Computed values

Q: What does optB88-vdW//r²SCAN+rVV10 give for the reaction MoO2Cl2 → MoO2Cl* + Cl* at a full inhibitor layer of butanethiol (bound by BuSH + OH* → C4H9S* + H2O; 3.8 per nm²) on m-HfO2(-111) with surface hydroxyls present as bridging OH (2.3 nm⁻²) and terminal OH (2.3 nm⁻²) (slab cell with a surface area of 1.31 nm²) (remark: not checked against measurements; in the adsorbed product the ligand only bridges to the surface)?
A: The reaction energy from the separated reactants to the adsorbed products is -1.23 eV.